DFT results

formula	symmetry	system	functional	remark	shortest Ar–Ge bond length, q = +2 [Å]
rutile GeO2	P42/mnm	interstitial Ar	HSE06 hybrid DFT	the guest may have taken a host atom's site	2.26